{"compound": "TiW6", "space_group": "R-3m", "method": "HSE12s", "calculated E_gap [eV]": 0.00}
{"compound": "YSi2", "space_group": "P6/mmm", "system": "+1.6% uniaxial strain along [0001]", "method": "HSE06", "remark": "doubtful: differences from other cells or methods may come from unequal k-meshes, smearings or other settings; without LO-TO splitting", "highest optical phonon frequency at Γ [cm⁻¹]": 429}
{"compound": "BSiPN4", "space_group": "R3, rhombohedral", "method": "r2SCAN", "direction-averaged hole mass mh (harmonic mean) [m0]": 1.162}
{"compound": "SrCa2SiCl2", "space_group": "Immm", "method": "HSE06", "calculated direct band gap [eV]": 0.525}
{"compound": "Fr2NaH3", "space_group": "I4/mmm", "method": "r2SCAN", "V/N [Å³ per atom]": 27.8}
{"compound": "Ba2AuBi", "space_group": "Fm-3m", "method": "M06-HF", "calculated E_gap [eV]": 4.84}
{"compound": "Zr2FeZn3", "space_group": "R-3m, rhombohedral", "method": "optB86b-vdW", "magnetic moment [Bohr magnetons per atom]": 0.00}
{"compound": "wurtzite BN", "system": "uniaxial [11-20] strain of +2.4%", "method": "HSE06+BSE", "binding energy Eb of the lowest-energy direct exciton [eV]": 0.475, "589 nm refractive index with excitonic contributions included": 2.208, "observed": "unstrained BN (4-coordinated): refractive index = 2.117 (at 589 nm); unstrained BN (hexagonal, P63/mmc): exciton binding energy = 130 meV"}
{"compound": "Na2H2SSe", "space_group": "Pm, monoclinic", "method": "PBEsol", "remark": "without LO-TO splitting", "highest optical phonon frequency at Γ [cm⁻¹]": 2500}
{"compound": "CuSnPTe", "space_group": "R3m, rhombohedral", "system": "same cell size and shape as CuSnAsTe", "method": "PBEsol", "lowest optical phonon frequency at Γ (imaginary shown as negative) [cm⁻¹]": 46.06}
{"compound": "LaZnPN", "space_group": "R3m, rhombohedral", "method": "BLYP", "heat of formation [eV per atom]": -0.77}
{"compound": "ScLiO2", "space_group": "P6_3/mmc, hexagonal", "method": "PBEsol", "direction-averaged hole mass mh (harmonic mean) [m0]": 1.121}